Relaxed structures from a DFT study of B on Ga's site next to interstitial Ga in GaN (P63mc)

They can include metastable forms, forms that only their symmetry keeps from distorting, and reference structures, such as a clean host or a free molecule. Many lattices were held, and may come from another functional. Learned potentials proposed many of the starting structures, and made any amorphous part.

A supercell with the defect (1 B, 36 Ga and 36 N atoms, net moment 1 μB), relaxed in r2SCAN:
73
Lattice="-7.9599 2.7574 5.1846 7.9599 -2.7574 5.1846 4.7759 8.2721 5.1846" pbc="T T T"
N 0.008 1.841 1.879
Ga -1.582 0.915 2.518
Ga 1.613 0.911 2.49
N 1.67 0.875 4.412
N -1.611 0.919 4.466
N 4.804 0.912 4.535
N -0.002 3.698 4.471
N -3.166 3.677 4.559
N 3.184 3.669 4.561
N 6.28 -1.905 4.666
Ga 0.047 1.813 4.938
Ga 4.73 -0.909 5.222
Ga -3.179 1.833 5.173
Ga 3.196 1.819 5.159
Ga 6.344 1.878 5.222
Ga -1.576 4.601 5.179
Ga 1.573 4.568 5.182
Ga 4.765 4.605 5.197
Ga 3.166 7.3 5.226
B 0.258 1.678 6.913
N -3.303 1.844 7.12
N 3.296 1.831 7.117
N -4.754 4.615 7.12
N 1.584 4.583 7.147
N 4.765 4.597 7.147
N 7.954 4.586 7.147
N -1.643 4.703 7.126
N 0.019 7.321 7.141
N 6.32 7.332 7.108
N 4.769 -0.913 7.154
N 6.385 1.859 7.152
N 3.179 7.327 7.156
Ga 7.981 0.925 7.707
Ga 1.821 0.785 7.799
Ga 4.842 0.913 7.8
N -0.551 2.164 7.831
Ga -3.174 3.679 7.768
Ga 3.183 3.656 7.778
Ga 6.359 3.684 7.793
Ga 9.54 3.662 7.794
Ga -4.763 6.435 7.794
Ga 1.609 6.431 7.798
Ga 4.759 6.428 7.795
Ga 7.88 6.428 7.773
Ga -1.631 6.515 7.778
Ga 0.041 9.137 7.791
Ga -1.893 0.844 7.936
Ga -0.067 3.981 7.934
N 1.627 0.905 9.734
N 3.191 3.683 9.726
N 6.363 3.688 9.737
N 9.541 3.651 9.741
N 4.767 6.447 9.744
N 7.949 6.418 9.722
N -1.606 6.462 9.732
N 1.603 6.453 9.746
N -3.198 9.194 9.724
N 0.002 9.181 9.732
N 0.023 3.795 9.849
Ga -0.026 1.858 10.232
Ga 3.204 1.848 10.37
Ga 1.642 4.632 10.414
Ga 4.775 4.607 10.374
Ga 7.961 4.588 10.374
Ga -0.002 7.35 10.382
Ga 3.185 7.392 10.366
Ga 6.372 7.354 10.353
Ga -1.599 10.094 10.357
N 1.628 4.605 12.343
N 4.744 4.643 12.322
N 6.423 7.253 12.307
N 3.164 7.386 12.33
Ga 4.768 6.471 12.963

A supercell with the defect (1 B, 36 Ga and 36 N atoms, net moment 1 μB), relaxed in HSE06:
73
Lattice="-7.9599 2.7574 5.1846 7.9599 -2.7574 5.1846 4.7759 8.2721 5.1846" pbc="T T T"
N 0.008 1.84 1.887
Ga -1.585 0.914 2.517
Ga 1.615 0.91 2.49
N 1.669 0.875 4.412
N -1.613 0.918 4.466
N 4.802 0.913 4.538
N -0.002 3.701 4.471
N -3.166 3.677 4.559
N 3.182 3.67 4.561
N 6.28 -1.902 4.665
Ga 0.044 1.814 4.921
Ga 4.731 -0.909 5.221
Ga -3.181 1.833 5.172
Ga 3.194 1.82 5.16
Ga 6.344 1.878 5.222
Ga -1.577 4.601 5.179
Ga 1.573 4.569 5.181
Ga 4.764 4.605 5.196
Ga 3.165 7.304 5.224
B 0.263 1.677 6.903
N -3.299 1.843 7.123
N 3.295 1.832 7.12
N -4.754 4.615 7.121
N 1.582 4.583 7.149
N 4.765 4.598 7.148
N 7.953 4.587 7.148
N -1.641 4.699 7.129
N 0.019 7.321 7.142
N 6.323 7.331 7.109
N 4.768 -0.913 7.154
N 6.384 1.859 7.152
N 3.179 7.326 7.155
Ga 7.98 0.927 7.706
Ga 1.828 0.782 7.805
Ga 4.842 0.914 7.798
N -0.536 2.154 7.83
Ga -3.175 3.68 7.77
Ga 3.183 3.658 7.779
Ga 6.359 3.684 7.792
Ga 9.54 3.662 7.793
Ga -4.764 6.436 7.792
Ga 1.608 6.432 7.797
Ga 4.759 6.429 7.793
Ga 7.882 6.429 7.773
Ga -1.631 6.511 7.778
Ga 0.039 9.137 7.79
Ga -1.886 0.846 7.935
Ga -0.066 3.973 7.933
N 1.628 0.904 9.737
N 3.19 3.683 9.727
N 6.362 3.688 9.738
N 9.541 3.652 9.741
N 4.767 6.448 9.744
N 7.948 6.419 9.724
N -1.606 6.462 9.733
N 1.602 6.453 9.746
N -3.199 9.195 9.725
N 0.001 9.181 9.732
N 0.021 3.793 9.848
Ga -0.025 1.857 10.238
Ga 3.205 1.849 10.371
Ga 1.639 4.632 10.412
Ga 4.774 4.608 10.373
Ga 7.959 4.589 10.373
Ga -0.002 7.351 10.381
Ga 3.184 7.392 10.366
Ga 6.371 7.355 10.353
Ga -1.6 10.093 10.359
N 1.627 4.606 12.342
N 4.746 4.642 12.323
N 6.423 7.256 12.309
N 3.163 7.387 12.332
Ga 4.768 6.469 12.963

A supercell with the defect (1 B, 36 Ga and 36 N atoms, net moment 1 μB), relaxed in PBEsol:
73
Lattice="-7.9599 2.7574 5.1846 7.9599 -2.7574 5.1846 4.7759 8.2721 5.1846" pbc="T T T"
N 0.007 1.841 1.872
Ga -1.58 0.917 2.515
Ga 1.61 0.913 2.49
N 1.665 0.878 4.414
N -1.611 0.92 4.465
N 4.802 0.913 4.536
N -0.003 3.698 4.47
N -3.167 3.678 4.558
N 3.183 3.67 4.561
N 6.273 -1.909 4.666
Ga 0.042 1.816 4.943
Ga 4.728 -0.91 5.221
Ga -3.18 1.833 5.17
Ga 3.193 1.82 5.159
Ga 6.343 1.879 5.222
Ga -1.577 4.601 5.177
Ga 1.572 4.567 5.181
Ga 4.764 4.606 5.196
Ga 3.163 7.299 5.226
B 0.259 1.673 6.92
N -3.298 1.845 7.118
N 3.295 1.833 7.116
N -4.754 4.615 7.121
N 1.586 4.583 7.145
N 4.765 4.597 7.147
N 7.954 4.587 7.147
N -1.644 4.699 7.125
N 0.02 7.318 7.14
N 6.322 7.333 7.109
N 4.768 -0.913 7.154
N 6.385 1.859 7.152
N 3.18 7.327 7.156
Ga 7.981 0.923 7.704
Ga 1.829 0.778 7.801
Ga 4.842 0.914 7.799
Ga -3.175 3.68 7.77
Ga 3.183 3.657 7.779
Ga 6.359 3.685 7.792
Ga 9.54 3.662 7.794
Ga -4.763 6.435 7.794
Ga 1.609 6.431 7.798
Ga 4.76 6.428 7.794
Ga 7.883 6.43 7.772
Ga -1.63 6.512 7.777
Ga 0.041 9.134 7.791
Ga -1.891 0.844 7.934
N -0.527 2.152 7.876
Ga -0.066 3.982 7.932
N 1.631 0.902 9.733
N 3.191 3.683 9.726
N 6.363 3.689 9.737
N 9.54 3.65 9.74
N 4.766 6.448 9.744
N 7.947 6.42 9.721
N -1.607 6.463 9.731
N 1.603 6.455 9.745
N -3.199 9.195 9.724
N 0.001 9.18 9.732
N 0.023 3.803 9.849
Ga -0.027 1.859 10.214
Ga 3.203 1.849 10.371
Ga 1.642 4.635 10.414
Ga 4.774 4.608 10.373
Ga 7.96 4.589 10.373
Ga -0.002 7.35 10.381
Ga 3.185 7.393 10.365
Ga 6.37 7.356 10.352
Ga -1.6 10.093 10.359
N 1.628 4.606 12.343
N 4.745 4.642 12.321
N 6.423 7.249 12.305
N 3.165 7.386 12.329
Ga 4.768 6.469 12.963

A supercell with the defect (1 B, 36 Ga and 36 N atoms, net moment 1 μB), relaxed in RPBE:
73
Lattice="-7.9599 2.7574 5.1846 7.9599 -2.7574 5.1846 4.7759 8.2721 5.1846" pbc="T T T"
N 0.008 1.841 1.867
Ga -1.578 0.917 2.512
Ga 1.61 0.914 2.487
N 1.664 0.878 4.413
N -1.611 0.921 4.464
N 4.804 0.912 4.535
N -0.003 3.697 4.47
N -3.167 3.678 4.56
N 3.184 3.669 4.562
N 6.273 -1.911 4.67
Ga 0.042 1.816 4.947
Ga 4.727 -0.908 5.222
Ga -3.179 1.833 5.169
Ga 3.193 1.818 5.158
Ga 6.342 1.88 5.223
Ga -1.575 4.6 5.177
Ga 1.572 4.564 5.18
Ga 4.765 4.606 5.197
Ga 3.164 7.295 5.228
B 0.253 1.677 6.921
N -3.3 1.845 7.115
N 3.295 1.833 7.115
N -4.752 4.614 7.122
N 1.589 4.581 7.143
N 4.766 4.597 7.147
N 7.955 4.587 7.147
N -1.643 4.7 7.123
N 0.021 7.318 7.14
N 6.319 7.333 7.108
N 4.768 -0.912 7.156
N 6.385 1.859 7.153
N 3.181 7.326 7.158
Ga 7.981 0.921 7.702
Ga 1.823 0.782 7.798
Ga 4.842 0.914 7.801
Ga -3.172 3.678 7.769
Ga 3.183 3.656 7.778
Ga 6.36 3.685 7.793
Ga 9.541 3.66 7.794
Ga -4.761 6.433 7.796
Ga 1.611 6.43 7.798
Ga 4.76 6.427 7.797
Ga 7.879 6.429 7.772
Ga -1.631 6.515 7.777
Ga 0.042 9.134 7.792
Ga -1.897 0.837 7.935
N -0.534 2.155 7.877
Ga -0.062 3.989 7.932
N 1.629 0.905 9.733
N 9.54 3.648 9.741
N 3.192 3.682 9.725
N 6.363 3.689 9.737
N 4.766 6.447 9.745
N 7.946 6.42 9.721
N -1.606 6.463 9.73
N 1.604 6.455 9.746
N -3.199 9.195 9.722
N 0.001 9.18 9.732
N 0.026 3.805 9.853
Ga -0.029 1.86 10.211
Ga 3.203 1.849 10.371
Ga 1.647 4.636 10.416
Ga 4.775 4.607 10.373
Ga 7.961 4.589 10.373
Ga -0.002 7.349 10.382
Ga 3.186 7.395 10.364
Ga 6.369 7.358 10.353
Ga -1.6 10.095 10.357
N 1.631 4.604 12.345
N 4.744 4.644 12.321
N 6.423 7.25 12.305
N 3.166 7.384 12.326
Ga 4.767 6.472 12.962
